Calculated properties

* HfIn2CdO6 (R3): MACE-MPA-0 (machine-learned potential) (remark: without LO-TO splitting) maximum zone-center phonon frequency (no LO-TO splitting) 616 1/cm
* In2Sc2YN5 (R-3m): PET-OMAD-S+D3(BJ) (machine-learned potential) (remark: without LO-TO splitting) maximum zone-center phonon frequency (no LO-TO splitting) 623 1/cm
* ScSr2PO6 (Fm-3m): DFT-PBEsol (remark: without LO-TO splitting) maximum zone-center phonon frequency (no LO-TO splitting) 824 1/cm
* InAl4As2Sb3 (Cm), +2% uniaxial strain along [010]: hybrid DFT (HSE06) (remark: without LO-TO splitting) maximum zone-center phonon frequency (no LO-TO splitting) 343 1/cm
* InAl2As2Bi (P3m1), constrained to the InAl2As2Sb lattice: SevenNet-0 (machine-learned potential) (remark: without LO-TO splitting) maximum zone-center phonon frequency (no LO-TO splitting) 343 1/cm
* Au2HfMg (Fm-3m), constrained to the MgHfPd2 lattice: hybrid DFT (HSE06) (remark: without LO-TO splitting) maximum zone-center phonon frequency (no LO-TO splitting) 275 1/cm
* GaInS2 (R3m), ε = +1% along [0001], all other strain components zero: rVV10 (remark: without LO-TO splitting) maximum zone-center phonon frequency (no LO-TO splitting) 316 1/cm
* Fe3Pt3Sb2As (P-6): DFT (r2SCAN) (remark: without LO-TO splitting) maximum zone-center phonon frequency (no LO-TO splitting) 235 1/cm